LDA run on ordered Ta0.5Nb0.5N in P-6m2, hexagonal, (11-20)-oriented surface, 7.3 Å thick film finished: average nearest-neighbor distance = 2.119 Å, slab thickness d between the centres of the outermost atoms = 5.665 Å, shortest interatomic contact = 2.027 Å
r2SCAN run on ZrPtSi2 in Pmma, orthorhombic finished: D(E) averaged from about 0.4 eV below to about 0.4 eV above EF = 0.486 states/eV per atom
AM05 run on LiAlNi4Se8 in I-4m2, tetragonal, neutral vacant nickel site, 28-site supercell finished: D(E) averaged from about 0.4 eV below to about 0.4 eV above EF = 0.613 states/eV per atom
PBEsol run on HfIr3, film, in (111) orientation,, approximately 9 Å thick, with Ta on the outermost Hf sites finished: work function = 5.2 eV
PET-OMat-S (machine-learned potential) run on ordered W0.5Mo0.5 in Cmmm, orthorhombic, (100)-oriented surface, 6.3 Å thick film finished: specific surface energy = 3.5 J m⁻²
PBE run on MnP-type tungsten monophosphide in Pnma, orthorhombic, (001)-oriented surface, 9.3 Å thick film finished: D(E) averaged from about 0.2 eV below to about 0.2 eV above EF = 0.530 states/eV per atom
PBE run on YSc2AlN4 in P2/m, monoclinic, scandium-site strontium (site 2 of 2), site fraction 1/8 (remark: doubtful: the cells may differ in a second way, such as a distortion that only some of them made, so their differences needn't come from the stated change) finished: lattice parameter along the a axis = 5.680 Å, b = 3.213 Å, c-axis length = 5.724 Å, change in average atomic volume = 3.774 %
HSE06@PBE run on zinc-blende Si0.5Ge0.5 in F-43m, cubic finished: theoretical widest DOS gap near the Fermi level EF = 1.087 eV, theoretical HOMO-LUMO gap = 1.087 eV; vs experiment: Si0.5Ge0.5 (alloy, amorphous): optical gap 1.45 eV (film, hydrogenated a-Si,Ge:H, about 50 at.% Ge, glow discharge, Tauc plot)
PBE run on InAl3AsPSb2 in Pmm2, orthorhombic finished: harmonic mean of the directional hole effective masses = 0.151 m_e, modulus of rigidity (Hill average) = 31.42 GPa, VRH Young's modulus = 79.30 GPa, highest Γ-point phonon frequency of the simulation cell = 371.8 cm-1, mixing energy relative to InAl3As2Sb2 and InAl3P2Sb2 in the Pmm2 structure = 0.174 meV per atom, Hill-averaged Poisson ratio = 0.262
PBE run on ordered Ga0.2Al0.8P in R3m, rhombohedral (remark: without LO-TO splitting) finished: top zone-centre optical mode = 463 cm-1
PBEsol run on Sn3Ge2Si in P3m1, trigonal finished: bulk elastic modulus = 53 GPa
LDA run on B2AsN in P-4m2, tetragonal finished: cell volume per atom = 9 Å3/atom
PBEsol run on scandium orthoaluminate in R3c, rhombohedral, neutral vacant scandium site, 40-site supercell finished: avg. 1NN radial relaxation around the defect (+ outward, − inward) = 0.179 Å, displacement d_max of the most displaced host atom = 0.211 Å
r2SCAN run on Ti8C5 in R-3m, rhombohedral, carbon-site nitrogen (site 2 of 3), site fraction 1/20 finished: D(E) averaged from about 0.4 eV below to about 0.4 eV above EF = 0.459 states/eV per atom
PBE run on Ca, (110) film, about 14 Å thick, with Sr for the outermost Ca finished: D(E) averaged from about 0.2 eV below to about 0.2 eV above EF = 1.429 states/eV per atom
r2SCAN run on InAlPAs in R3m, rhombohedral (remark: doubtful: it includes the strain energy of another functional's geometry) finished: ΔEf = -0.5 eV atom⁻¹
PBE run on MgGe2Br6 in P-3m1, trigonal, neutral vacant germanium site, 36-site supercell finished: theoretical widest DOS gap near the Fermi level EF = 1.746 eV, theoretical HOMO-LUMO gap = 0.224 eV
LDA run on PtNiGeSi in Pmc21, orthorhombic, (110)-oriented surface, 9.1 Å thick film finished: work function = 4.9 eV
PBEsol run on In2Al8P5As5 in Cm, monoclinic finished: electron effective mass m* = 0.34 m_e
LDA run on GeSiCSn in R3m, Sb substituting for Ge (3-fold site), 1 in 8 finished: substitution energy E_sub = 0.9 eV
PBEsol run on In2Fe2CSe in P4mm, S substituting for Se, 1 in 4 finished: D(E) averaged from about 0.4 eV below to about 0.4 eV above EF = 0.571 states/eV per atom
LDA run on 1T-titanium(IV) selenide in P-3m1, trigonal, nanosheet, 1-layer slab finished: cleavage energy Ecl = 0.3 J m⁻²
PBE run on LaYScAlO6 in R3, rhombohedral finished: ΔEf = -3.4 eV atom⁻¹
PBEsol run on rutile-type silicon(IV) oxide, (110)-oriented surface, 8.9 Å thick film finished: specific surface energy = 1.5 J m⁻²; vs experiment: SiO2 (amorphous): mean surface energy 0.26 J/m² (siloxane (Si-O-Si) surface)
PBE run on TiSiC2 in R3m, rhombohedral, titanium-site bismuth, site fraction 1/7 finished: theoretical widest DOS gap near the Fermi level EF = 1.322 eV, theoretical HOMO-LUMO gap = 0.000 eV
PBE run on γ-molybdenum monocarbide, neutral hydrogen in an interstitial position, 36-site supercell finished: D(E) averaged from about 0.4 eV below to about 0.4 eV above EF = 0.199 states/eV per atom
PBEsol run on AuAg, film, in (11-20) orientation,, t_film ≈ 9 Å, surface ∥ parent {110}_cubic finished: D(E) averaged from about 0.2 eV below to about 0.2 eV above EF = 0.345 states/eV per atom
LDA run on CoIr3C in P4/mmm, tetragonal finished: cell volume per atom = 12 Å3/atom
r2SCAN run on HfZr2N3 in I4/mmm, tetragonal, (110)-oriented surface, 9.1 Å thick film finished: D(E) averaged from about 0.2 eV below to about 0.2 eV above EF = 0.372 states/eV per atom
r2SCAN run on Ta3Nb4VC8 in Cm, monoclinic finished: calculated density = 9.753 g/cm^3, average nearest-neighbor distance = 2.206 Å, lattice parameter along the a axis = 16.77 Å, b = 3.037 Å, c-axis length = 7.695 Å, conventional unit cell angle β = 112.7 deg
PBEsol run on K4ZnPAs in R3m, neutral Zn vacancy, 28-atom cell, from the pure elements finished: defect formation energy = 1.6 eV
PBE run on Au3Cd in Pm-3m, cubic, neutral vacant gold site, 32-site supercell (remark: doubtful) finished: D(E) averaged from about 0.4 eV below to about 0.4 eV above EF = 0.331 states/eV per atom